tetragonal Ti4V20W11Ag5 intermetallic [No. 123]
functional: DFT-PBEsol
G: 41 GPa
modulus of elasticity: 115 GPa

monoclinic TlAgZn7Be7S16 [No. 8]
functional: r2SCANh
calculated Eg (with SOC): 1.62 eV
ΔE vs. competing phases: 78 meV per atom

Hf7SnV8W4O48 [P1]
functional: DFT-r2SCAN
atomic volume: 17 A^3/atom

MgTi2N3 [P-3m1]
functional: DFT-r2SCAN
atomic volume: 10 A^3/atom

Ga4Hf3O12 [C2/m]
functional: DFT-r2SCAN
incompressibility: 179 GPa

orthorhombic Cs2CdHfS4 (cesium cadmium hafnium sulfide) [No. 70]
functional: DFT-HSE06
calculated band gap: 3.7 eV

monoclinic NiPt4Te4 (nickel platinum telluride) [No. 10]
functional: DFT-r2SCAN
incompressibility: 101 GPa

beta-sodium lithium sulfate [No. 159]
functional: DFT-r2SCAN
calculated band gap: 6.5 eV

trigonal CaBe2As2 (calcium beryllium arsenide) [No. 164]
functional: DFT-r2SCAN
atomic volume: 18 A^3/atom

trigonal NaSrAlH2F4 [No. 143]
functional: derived from HSE06, and from the study of self-trapping (r2SCAN+rVV10, with the carrier's self-interaction removed), with any spin-orbit correction
calculated energy gap, corrected for any spin-orbit coupling, minus the depth of the self-trapped hole (STH) state measured from the VBM: 0.98 eV

monoclinic CaY2Be2P4ON10 [No. 7]
functional: DFT-HSE06
calculated minimum direct band gap: 4.61 eV
calculated Eg (with SOC): 4.37 eV

monoclinic Yb2HfTa2C5 (ytterbium hafnium tantalum carbide) [No. 10]
functional: DFT-r2SCAN
formation energy from the elements: -0.6 eV per atom